First-principles data

gas-phase reaction AlMe2(Me-amd) → AlMe(Me-amd) + Me, Me-amd: N,N'-dimethylacetamidinato | PBE0-D3(BJ) | Al-C distance to the leaving ligand in the reactant: 1.963 Å | total Wiberg-Mayer bond order to the leaving ligand: 0.79 | relaxed force constant of the bond that breaks: 222 N/m | Bader charge on the leaving ligand in the reactant: -0.78 e | electronic dissociation energy to unrelaxed fragments: 396 kJ/mol